First-principles data

Q: What does WC give for Y5Au4Al(110) (space group P4/mmm) (10.1 Å slab) (remark: doubtful)?
A: The electronic DOS in a window of about ±0.2 eV centered on the Fermi energy is 0.803 states/eV per atom.

Task: estimate the r2SCAN result for Ca3Ni2Ga4(010) (space group C2/m) (4.3 Å slab).
Answer: electronic DOS in a window of about ±0.2 eV centered on the Fermi energy 0.541 states/eV per atom

Q: What does PBEsol give for a (100) film of Y2NBi (about 11 Å thick (on the ordered crystal's own axes))?
A: The electronic DOS in a window of about ±0.2 eV centered on the Fermi energy is 0.148 states/eV per atom.

Task: estimate the r2SCAN result for Y3C (space group Immm).
Answer: electronic DOS in a window of about ±0.2 eV centered on the Fermi energy 1.143 states/eV per atom and average Fermi velocity 2.141 10⁵ m/s

Q: What does LDA give for the (001) surface of MnP-type NiSi (space group Pnma) (13.8 Å film)?
A: The electronic DOS in a window of about ±0.2 eV centered on the Fermi energy is 0.408 states/eV per atom.

Task: estimate the HSE12s result for Hf2WTiC4 (space group R3m).
Answer: electronic DOS in a window of about ±0.2 eV centered on the Fermi energy 0.165 states/eV per atom

Task: estimate the PBEsol result for a (10-10) surface slab of AuBi (around 12 angstroms thick, outermost bismuth swapped out for antimony) (remark: doubtful).
Answer: electronic DOS in a window of about ±0.2 eV centered on the Fermi energy 0.423 states/eV per atom

Task: estimate the v2-sregTM result for Sc2TaNbGe2 (space group P-4m2).
Answer: electronic DOS in a window of about ±0.2 eV centered on the Fermi energy 0.955 states/eV per atom